Task: estimate the DFT-HSE06 result for a vacancy of O next to a vacancy of O in MgO (Fm-3m) (charge +1, spin 1/2, about D2h symmetry, nucleus: Mg with 5 O at 2.05 to 2.10 Å, 3.09 Å from the atom with the most spin, mean of 4 alike).
Answer: e²qQ/h for ²⁵Mg 4.64 MHz, η<sub>EFG</sub> 0.01, site spin magnetisation (Voronoi-cell integration) 0.074 electrons, site-projected net spin of s character (PAW sphere) 0.003 electrons, integrated p spin density inside the atomic PAW sphere 0.005 electrons and d-orbital spin population in the atom's PAW sphere 0.002 electrons